* Co3InC (space group Pm-3m, #221): r2SCAN (remark: doubtful: the cells may be in different spin or electronic states, so their differences needn't come from the stated change) cell volume per atom 10.9 Å³ per atom